BaSn2O3 (space group C2/c, No. 15), (110) facet, 15.0 Å film; HISS+SOC; valence band maximum below the vacuum level 4.87 eV
Mn4AlC2As (space group P-6m2), (11-20) surface, 4.4 Å film; MACE-MPA-0 (machine-learned potential); surface energy 1.81 J/m2
EuZn2Sb2 (space group P-3m1, No. 164), point defect Cu_Zn, under -2% of biaxial strain in the (0001) plane (on the ordered crystal's own axes), 1 in 12; DFT (PBEsol); DOS within ~0.4 eV of E_F 1.425 states/eV per atom; DOS spin polarization near E_F 95.51 %; total spin magnetic moment of the cell 41.13 μ_B; maximum atom-resolved spin moment 6.761 μ_B
SrRu2O6 (space group P-31m, No. 162); MACE-MPA-0+D3(BJ) (machine-learned potential); E_form -1.60 eV atom⁻¹
Y3Ni2Si2 (space group Immm, No. 71), (010) facet, 4.1 Å film; optPBE-vdW; WF 3.46 eV
ilmenite-type ZnTiO3, point defect Ge_Ti, 1 in 8; HSE06 hybrid DFT; ΔE_sub 4.76 eV
W2Mo2RuRhCo10 (space group Imm2, No. 44); DFT (PBEsol); mean atomic volume 11.6 Å³ per atom
Mg2SnZnO4 (space group Pmm2, No. 25), point defect Au_Zn, 1 in 4; HSE06+D3(BJ); theoretical maximum bandgap in the neighbourhood of the Fermi energy 0.651 eV; theoretical occupied-unoccupied gap 0.441 eV; total spin magnetic moment of the cell 1 μ_B; maximum atom-resolved spin moment 0.128 μ_B